r2SCAN on r2SCAN+rVV10 geometries run on Cd-doped γ-InSe (space group R3m), 3.12% Cd on the In sublattice, 5.3×10²⁰ cm⁻³, bulk layered crystal, periodic array of neutral dopants, site beside 3 Se and 1 In (in its layer's lower half, along z), at the undoped r2SCAN+rVV10 lattice, site symmetry 3m (remark: not checked against measurements; another form is close in energy, and other methods may prefer it) finished: spin-orbit correction to the Fermi level's depth below the valence band maximum of the undoped host with rigid bands at the same hole density = 0.013 eV
r2SCAN run on heavily doped GaSb (F-43m) with 1.56% substitution of Sb by C ([C] = 2.7×10²⁰ cm⁻³), periodically repeated neutral impurities, r2SCAN+rVV10 lattice of the pure host (remark: not checked against measurements) finished: spin-orbit correction to the Fermi level's depth below the valence band maximum of the undoped host with rigid bands at the same hole density = 0.139 eV
r2SCAN run on P-4m2 phase of GaAlAs₂ in which magnesium substitutes for 12.5% of the gallium atoms (1.4×10²¹ dopants per cm³), periodically doped ordered alloy, neutral impurities, r2SCAN cell parameters from before doping (remark: not checked against measurements) finished: spin-orbit correction to the Fermi level's depth below the valence band maximum of the undoped host with rigid bands at the same hole density = 0.094 eV
r2SCAN run on P-4m2 phase of GaAlAs₂ in which sulfur substitutes for 6.25% of the arsenic atoms (1.4×10²¹ dopants per cm³), periodically doped ordered alloy, neutral impurities, r2SCAN cell parameters from before doping (remark: not checked against measurements) finished: change in the Fermi level's height above the CBM on including SOC (rigid bands of the undoped host filled with as many electrons) = -0.001 eV